Calculated properties

revPBE+D3 predicts that lithium trivanadate [P2₁/m] has an ω_max(Γ) with LO-TO splitting of 1038 cm-1.